r2SCAN run on Mg4In3 [#71], (001) facet finished: E_vac − EF = 3.74 eV